Computed values

## an isolated pair of neutral Sc and In atoms, lowest electronic state found, head-on collision, by centre-of-mass energy
scalar-relativistic CCSD(T) results
remark: not checked against measurements
r_min at 3000 eV: 0.4133 Å

## an isolated pair of neutral Cs and Os atoms, lowest electronic state found, head-on collision, by centre-of-mass energy
scalar-relativistic LDA results
remark: not checked against measurements; lacks spin-orbit coupling, which matters here
r_min at 1 eV: 1.980 Å
r_min at 3 eV: 1.891 Å
r_min at 10 eV: 1.727 Å
r_min at 30 eV: 1.524 Å
r_min at 100 eV: 1.262 Å

## boron–cobalt neutral-atom pair in isolation, lowest state found, impact parameter b = 0, vs. Ecm
scalar-relativistic PBE0 results
remark: not checked against measurements
r_min at 1000 eV: 0.3148 Å
r_min at 3000 eV: 0.1939 Å

## silver–osmium neutral-atom pair in isolation, lowest state found, impact parameter b = 0, vs. Ecm
scalar-relativistic PBE0 results
remark: not checked against measurements; lacks spin-orbit coupling, which matters here
r_min at 1 eV: 2.062 Å
r_min at 3 eV: 1.941 Å
r_min at 10 eV: 1.727 Å
r_min at 30 eV: 1.479 Å
r_min at 100 eV: 1.206 Å

## carbon–palladium neutral-atom pair in isolation, lowest state found, impact parameter b = 0, vs. Ecm
scalar-relativistic MP2 results
remark: not checked against measurements
r_min at 1000 eV: 0.4085 Å
r_min at 3000 eV: 0.2636 Å

## sodium–vanadium neutral-atom pair in isolation, lowest state found, impact parameter b = 0, vs. Ecm
scalar-relativistic CCSD(T) results
remark: not checked against measurements
r_min at 10 eV: 1.404 Å
r_min at 30 eV: 1.150 Å
r_min at 100 eV: 0.861 Å
r_min at 300 eV: 0.606 Å
r_min at 1000 eV: 0.4111 Å
r_min at 3000 eV: 0.2577 Å

## aluminum–xenon neutral-atom pair in isolation, lowest state found, impact parameter b = 0, vs. Ecm
scalar-relativistic LDA results
remark: not checked against measurements
r_min at 1 eV: 2.364 Å
r_min at 3 eV: 2.088 Å
r_min at 10 eV: 1.753 Å
r_min at 30 eV: 1.437 Å
r_min at 100 eV: 1.076 Å
r_min at 300 eV: 0.799 Å

## carbon–technetium neutral-atom pair in isolation, lowest state found, impact parameter b = 0, vs. Ecm
scalar-relativistic MP2 results
remark: not checked against measurements
r_min at 1 eV: 1.244 Å
r_min at 3 eV: 1.210 Å
r_min at 10 eV: 1.124 Å
r_min at 30 eV: 0.990 Å
r_min at 100 eV: 0.801 Å
r_min at 300 eV: 0.605 Å

## an isolated pair of neutral Sc and Pt atoms, lowest electronic state found, head-on collision, by centre-of-mass energy
scalar-relativistic PBE0 results
remark: not checked against measurements
r_min at 300 eV: 0.852 Å
r_min at 1000 eV: 0.632 Å
r_min at 3000 eV: 0.4496 Å

## boron–lanthanum neutral-atom pair in isolation, lowest state found, impact parameter b = 0, vs. Ecm
scalar-relativistic MP2 results
remark: not checked against measurements
r_min at 1000 eV: 0.4145 Å
r_min at 3000 eV: 0.2611 Å

## gallium–iodine neutral-atom pair in isolation, lowest state found, impact parameter b = 0, vs. Ecm
scalar-relativistic ωB97M-V results
remark: not checked against measurements
r_min at 1000 eV: 0.653 Å
r_min at 3000 eV: 0.4641 Å

## germanium–bromine neutral-atom pair in isolation, lowest state found, impact parameter b = 0, vs. Ecm
scalar-relativistic MP2 results
remark: not checked against measurements
r_min at 1000 eV: 0.603 Å

## krypton–antimony neutral-atom pair in isolation, lowest state found, impact parameter b = 0, vs. Ecm
scalar-relativistic MP2 results
remark: not checked against measurements
r_min at 1000 eV: 0.686 Å
r_min at 3000 eV: 0.4812 Å

## scandium–tellurium neutral-atom pair in isolation, lowest state found, impact parameter b = 0, vs. Ecm
scalar-relativistic Hartree-Fock results
remark: not checked against measurements
r_min at 1 eV: 2.072 Å
r_min at 3 eV: 1.989 Å
r_min at 10 eV: 1.767 Å
r_min at 30 eV: 1.489 Å
r_min at 100 eV: 1.160 Å
r_min at 300 eV: 0.869 Å

## an isolated pair of neutral F and Ca atoms, lowest electronic state found, head-on collision, by centre-of-mass energy
scalar-relativistic PBE0 results
remark: not checked against measurements
r_min at 1000 eV: 0.3715 Å
r_min at 3000 eV: 0.2277 Å

## oxygen–potassium neutral-atom pair in isolation, lowest state found, impact parameter b = 0, vs. Ecm
scalar-relativistic ωB97M-V results
remark: not checked against measurements
r_min at 1000 eV: 0.3497 Å
r_min at 3000 eV: 0.2139 Å

## indium–barium neutral-atom pair in isolation, lowest state found, impact parameter b = 0, vs. Ecm
scalar-relativistic LDA results
remark: not checked against measurements
r_min at 1 eV: 2.388 Å
r_min at 3 eV: 2.199 Å
r_min at 10 eV: 1.902 Å
r_min at 30 eV: 1.600 Å
r_min at 100 eV: 1.267 Å
r_min at 300 eV: 0.999 Å

## gallium–platinum neutral-atom pair in isolation, lowest state found, impact parameter b = 0, vs. Ecm
scalar-relativistic r²SCAN results
remark: not checked against measurements
r_min at 300 eV: 0.898 Å
r_min at 1000 eV: 0.668 Å
r_min at 3000 eV: 0.4944 Å

## pair of neutral Ca atoms in vacuum, lowest state found, impact parameter b = 0, vs. Ecm
scalar-relativistic r²SCAN results
remark: not checked against measurements
r_min at 1000 eV: 0.4778 Å
r_min at 3000 eV: 0.3123 Å

## an isolated pair of neutral Mg and Ga atoms, lowest electronic state found, head-on collision, by centre-of-mass energy
scalar-relativistic ωB97M-V results
remark: not checked against measurements
r_min at 1 eV: 2.146 Å
r_min at 3 eV: 1.889 Å
r_min at 10 eV: 1.512 Å
r_min at 30 eV: 1.179 Å
r_min at 100 eV: 0.892 Å
r_min at 300 eV: 0.675 Å

## neon–chromium neutral-atom pair in isolation, lowest state found, impact parameter b = 0, vs. Ecm
scalar-relativistic LDA results
remark: not checked against measurements
r_min at 1 eV: 1.865 Å
r_min at 3 eV: 1.596 Å
r_min at 10 eV: 1.320 Å
r_min at 30 eV: 1.090 Å
r_min at 100 eV: 0.807 Å
r_min at 300 eV: 0.584 Å

## hydrogen–xenon neutral-atom pair in isolation, lowest state found, impact parameter b = 0, vs. Ecm
scalar-relativistic ωB97M-V results
remark: not checked against measurements
r_min at 1000 eV: 0.2115 Å
r_min at 3000 eV: 0.1126 Å

## an isolated pair of neutral Se and Rb atoms, lowest electronic state found, head-on collision, by centre-of-mass energy
scalar-relativistic PBE0 results
remark: not checked against measurements
r_min at 1000 eV: 0.619 Å
r_min at 3000 eV: 0.4343 Å

## copper–cesium neutral-atom pair in isolation, lowest state found, impact parameter b = 0, vs. Ecm
scalar-relativistic r²SCAN results
remark: not checked against measurements
r_min at 1000 eV: 0.642 Å
r_min at 3000 eV: 0.4587 Å